First-principles data

amorphous InGaZnO4 of low density (5.24 g/cm³), O atom (of a hydroxyl; neighbours Zn at 2.15 Å (which has 5 O), In at 2.21 Å (6 O), In at 2.31 Å (5 O); H at 0.967 Å; 0.97 Å from the defect) at interstitial H (charge -1; as a hydroxyl; nearest metals Zn at 2.6 Å, In at 2.7 Å, In at 2.7 Å, Ga at 3.0 Å and Ga at 3.3 Å); r2SCAN (remark: not checked against measurements; a learned potential made the glass; metals trap two of the electrons, and in HSE06 such forms are almost never as stable as charge +1; includes a lasting rearrangement of the glass; without the cell's charged background, about 0.2 eV higher per unit of positive charge; with the core hole its sign may differ); initial-state contribution to the O 1s binding energy shift from the average over O atoms in the defect-free film: 0.78 eV; initial-state O 1s core-level binding energy shift relative to the same atom in the defect-free structure: 1.52 eV
a-In-Zn-O (cation ratio In:Zn = 5:1), O atom (bonded to 3 In; 2.40 Å from the defect) at interstitial H (charge -1; as a hydroxyl; nearest metals Zn at 2.1 Å, In at 2.5 Å, In at 2.5 Å, In at 2.6 Å and In at 3.2 Å); r2SCAN (remark: not checked against measurements; a learned potential made the glass; it may ionize in a larger cell; metals trap two of the electrons, and in HSE06 such forms are almost never as stable as charge +1; without the cell's charged background, about 0.2 eV higher per unit of positive charge; with the core hole its sign may differ); initial-state contribution to the O 1s binding energy shift from the average over O atoms in the defect-free film: -0.17 eV; initial-state O 1s core-level binding energy shift relative to the same atom in the defect-free structure: -0.11 eV
amorphous mixed oxide of indium, gallium and zinc in the atomic proportions 1:3:6, O atom (bonded to 1 Ga and 2 Zn; 3.03 Å from the defect) at an O vacancy holding one H (charge +1; as H on metal; the missing O was bonded to 1 Ga and 3 Zn; nearest metals Zn at 1.7 Å, Zn at 1.9 Å, Zn at 2.2 Å, Ga at 2.9 Å and Zn at 2.9 Å); r2SCAN (remark: not checked against measurements; a learned potential made the glass; without the cell's charged background, about 0.2 eV higher per unit of positive charge; with the core hole its sign may differ); initial-state contribution to the O 1s binding energy shift from the average over O atoms in the defect-free film: -0.16 eV; initial-state O 1s core-level binding energy shift relative to the same atom in the defect-free structure: 0.16 eV
amorphous-phase In$_2$O$_3$, O atom (bonded to 3 In; 3.57 Å from the defect) at interstitial H (charge +1; as a hydroxyl; nearest metals In at 2.7 Å, In at 2.8 Å, In at 3.1 Å, In at 3.2 Å and In at 3.2 Å); r2SCAN (remark: not checked against measurements; a learned potential made the glass; includes a lasting rearrangement of the glass; without the cell's charged background, about 0.2 eV higher per unit of positive charge; with the core hole its sign may differ); initial-state contribution to the O 1s binding energy shift from the average over O atoms in the defect-free film: 0.34 eV; initial-state O 1s core-level binding energy shift relative to the same atom in the defect-free structure: 0.20 eV